HSE06 gives As₂STh₂ in #62 a calculated E_gap of 0.00 eV.

HSE06+D3 predicts that Br₈CdPb₃ in #186 has a calculated E_gap of 3.68 eV.